Within PBE0-D3(BJ)//ωB97X-D3(BJ), the dissociative attachment of a free electron to SnH3Br (gas phase, products SnH3⁻ and Br) (remark: not checked against measurements) is found to have a thermochemical threshold Eth(0 K) of 1.56 eV. the gas-phase dissociative electron attachment e⁻ + SiHMe2Cl → SiHMeCl⁻ + CH3 was studied in ωB97M-V//ωB97X-D3(BJ) (remark: not checked against measurements), where its thermochemical threshold Eth(0 K) equals 2.29 eV. the dissociative attachment of a free electron to SnBrI3 (gas phase, products SnBrI2⁻ and I) was studied in r2SCAN-D4//ωB97X-D3(BJ) (remark: not checked against measurements), where its thermochemical threshold Eth(0 K) equals -1.62 eV. the ionizing electron–AlCl2(OH2) collision producing AlCl2 + H2O⁺ + 2e in the gas phase was studied in ωB97M-V//ωB97X-D3(BJ) (remark: not checked against measurements), where its thermochemical threshold Eth(0 K) equals 13.27 eV. the gas-phase dissociative electron attachment e⁻ + SnH3(OMe) → SnH3 + OCH3⁻ was studied in r2SCAN-D4//ωB97X-D3(BJ) (remark: not checked against measurements), where its thermochemical threshold Eth(0 K) equals 1.64 eV. electron attachment to an isolated (SiF3)2O molecule with dissociation into neutral SiF3O and the SiF3⁻ anion (parent molecule: hexafluorodisiloxane) was studied in ωB97M-V//ωB97X-D3(BJ) (remark: not checked against measurements), where its thermochemical threshold Eth(0 K) equals 3.89 eV. Within CCSD(T)//ωB97X-D3(BJ), the gas-phase dissociative electron attachment e⁻ + ScEtCl2 → ScEtCl⁻ + Cl (remark: not checked against measurements; spin-contaminated) is found to have a thermochemical threshold Eth(0 K) of 4.39 eV. Within CCSD(T)//ωB97X-D3(BJ), the gas-phase ion-pair dissociation e⁻ + HSCH2CH2SH → HSCHCH2SH⁺ (rearranged) + H⁻ + e⁻ (parent molecule: 1,2-ethanedithiol) (remark: not checked against measurements) is found to have a thermochemical threshold Eth(0 K) of 10.16 eV. the gas-phase dissociative ionization e⁻ + InMe(acac) → InMe⁺ + acac + 2 e⁻ (acac: acetylacetonato) was studied in PBE0-D3(BJ)//ωB97X-D3(BJ) (remark: not checked against measurements), where its thermochemical threshold Eth(0 K) equals 9.67 eV. Within PBE0-D3(BJ)//ωB97X-D3(BJ), the gas-phase dissociative electron attachment e⁻ + P(CF3)2 → P(CF3)⁻ + CF3 (remark: not checked against measurements) is found to have a thermochemical threshold Eth(0 K) of 0.90 eV. the gas-phase dissociative ionization e⁻ + Ni(CO)2 → Ni(CO) + CO⁺ + 2 e⁻ was studied in B2GP-PLYP-D3(BJ)//ωB97X-D3(BJ) (remark: not checked against measurements), where its thermochemical threshold Eth(0 K) equals 16.10 eV. Within CCSD(T)//ωB97X-D3(BJ), the reaction TeBr3(g) + e⁻ → TeBr2⁺(g) + Br⁻(g) + e⁻ (remark: not checked against measurements) is found to have a thermochemical threshold Eth(0 K) of 6.30 eV. Within r2SCAN-D4//ωB97X-D3(BJ), electron attachment to an isolated VO2(OH) molecule with dissociation into neutral VO2 and the OH⁻ anion (remark: not checked against measurements) is found to have a thermochemical threshold Eth(0 K) of 3.12 eV. Within ωB97M-V//ωB97X-D3(BJ), e + RuH(PF3)2 → H + Ru(PF3)2+ + 2e (dissociative ionization, gas phase) (remark: not checked against measurements) is found to have a thermochemical threshold Eth(0 K) of 9.91 eV. the gas-phase dissociative ionization e⁻ + RuCl3(OH) → RuCl3⁺ + OH + 2 e⁻ was studied in CCSD(T)//ωB97X-D3(BJ) (remark: not checked against measurements; some of this molecule's thresholds have a large triples correction), where its thermochemical threshold Eth(0 K) equals 12.17 eV. the gas-phase dissociative electron attachment e⁻ + MeSH → CH3 + SH⁻ (parent molecule: methanethiol) was studied in B2GP-PLYP-D3(BJ)//ωB97X-D3(BJ) (remark: not checked against measurements), where its thermochemical threshold Eth(0 K) equals 0.85 eV. the gas-phase dissociative electron attachment e⁻ + Ir(EtCp)(C2H4)2 → Ir(EtCp)(C2H4)⁻ + C2H4 was studied in r2SCAN-D4//ωB97X-D3(BJ) (remark: not checked against measurements), where its thermochemical threshold Eth(0 K) equals 1.29 eV. the gas-phase dissociative electron attachment e⁻ + Hf(NH2)(NMe2)2 → Hf(NH2)(NMe2)⁻ + NMe2 was studied in ωB97M-V//ωB97X-D3(BJ) (remark: not checked against measurements), where its thermochemical threshold Eth(0 K) equals 3.68 eV. e + Hf(GeH3)Cl3 → Cl + Hf(GeH3)Cl2+ + 2e (dissociative ionization, gas phase) was studied in r2SCAN-D4//ωB97X-D3(BJ) (remark: not checked against measurements), where its thermochemical threshold Eth(0 K) equals 12.81 eV. Within PBE0-D3(BJ)//ωB97X-D3(BJ), the gas-phase dissociative electron attachment e⁻ + SiMe3Cl → SiMe2Cl⁻ + CH3 (remark: not checked against measurements) is found to have a thermochemical threshold Eth(0 K) of 2.44 eV. the gas-phase dissociative electron attachment e⁻ + YCl2(OEt) → YCl(OEt)⁻ + Cl was studied in ωB97M-V//ωB97X-D3(BJ) (remark: not checked against measurements), where its thermochemical threshold Eth(0 K) equals 4.25 eV. Within B2GP-PLYP-D3(BJ)//ωB97X-D3(BJ), the gas-phase dissociative ionization e⁻ + Rh(C5Me5)(CO)2 → Rh(C5Me5)(CO) + CO⁺ + 2 e⁻ (remark: not checked against measurements; a ground state's spin is unsure) is found to have a thermochemical threshold Eth(0 K) of 16.51 eV. Within r2SCAN-D4//ωB97X-D3(BJ), the gas-phase dissociative ionization e⁻ + InHBr2 → InHBr + Br⁺ + 2 e⁻ (remark: not checked against measurements) is found to have a thermochemical threshold Eth(0 K) of 15.18 eV. the gas-phase ion-pair formation e⁻ + TiCl3(OSiMe3) → TiCl2(OSiMe3)⁺ (rearranged) + Cl⁻ + e⁻ was studied in ωB97M-V//ωB97X-D3(BJ) (remark: not checked against measurements), where its thermochemical threshold Eth(0 K) equals 7.96 eV.